Simulation summary

| crystal | case | functional | remark | result |
|---|---|---|---|---|
| bare Ru(0001) surface | Ru atom (bonded to 7 C, and to 2 Ru of the surface) of intact adsorbed tricarbonyl(1,3-cyclohexadiene)ruthenium, coverage = 0.99/nm2 | PBEsol ΔSCF on r2SCAN+rVV10 geometries | its lab check passed, but had no case like this; at best metastable, as a reacted form is lower; less sure for a transition metal in a compound | Ru 3d5/2 core-level binding energy relative to E_F (calibrated against one experimental peak) 280.50 eV; ruthenium 3d5/2 core-electron binding energy shift (ΔCEBE) from the same level in the substrate 0.51 eV |
| bare RuAl(110) | surface Ru atom (bonded to 6 Al and 4 Ru, and to Cl of the adsorbate; level with the adsorbate-free surface's top heavy atom; one of 3 alike) beside reacted WOCl4 (split into Cl3OW (on Al and Ru) and Cl (on Al and Ru)), coverage 1.00 per nm² | r2SCAN ΔSCF on r2SCAN+rVV10 geometries | its lab check passed, but had no case like this; its calibration, in a metal, may not carry over; other products may be lower | Ru 3d5/2 core-level binding energy relative to E_F (calibrated against one experimental peak) 278.61 eV |